First-principles data

Within MACE-MPA-0 (machine-learned potential), SrCaO2 [P4/mmm] is found to have a volume of 16 Å³/atom.